At the HSE06 level, La<sub>4</sub>YAu<sub>5</sub>(110) surface in P4/mmm (10.4 Å film) (remark: doubtful: it includes the strain energy of another functional's geometry) shows a surface energy per unit area of 0.79 J/m2.
According to PBEsol+U, NiTaO<sub>4</sub>(110) surface in I4<sub>1</sub>md (11.6 Å film) (remark: doubtful: it includes the strain energy of another functional's geometry) has a surface energy per unit area of 1.12 J/m2.